rev-vdW-DF2//r2SCAN+rVV10 run on Cl-covered Si(001)-2×1, strained by −3.0% in its plane, reaction SiH4(g) + Cl* → H* + SiH3Cl(g) (exchange with a surface group; the two bonds swap partners) at a surface Si atom, 2.22 nm² cell (remark: not checked against measurements) finished: adsorption energy before reaction (negative if bound) = -0.11 eV, reaction energy (from the separated reactants to the separated products) = -0.03 eV, reaction energy (from the separated reactants to the adsorbed products, before desorption) = 0.30 eV
ωB97M-V//r2SCAN+rVV10 run on α-cristobalite SiO2(101) with 4.9 single Si-OH groups per nm², reaction O-Si(OEt)3* + H2O → O-Si(OH)(OEt)2* + EtOH (co-reactant's ligand exchange; following O-H* + Si(OEt)4 → O-Si(OEt)3* + EtOH; the grafted Si is bonded to one O of the surface), 1.63 nm² supercell (remark: not checked against measurements) finished: adsorption energy before reaction (negative if bound) = -0.68 eV, reaction energy (from the separated reactants to the separated products) = 0.30 eV, reaction energy (from the separated reactants to the separated products, at the best site found) = 0.15 eV, reaction energy (from the separated reactants to the adsorbed products, before desorption) = -0.08 eV, desorption energy of the gaseous product = 0.38 eV
HSE06-D3(BJ)//r2SCAN+rVV10 run on clean Si(001)-2×1, reaction SiHCl3(g) → SiCl3* + H* (dissociative adsorption) at the two atoms of one dimer (bare Ge and bare Ge), 2.36 nm² cell (remark: not checked against measurements) finished: adsorption energy before reaction (negative if bound) = -0.62 eV, reaction energy (from the separated reactants to the product) = -2.03 eV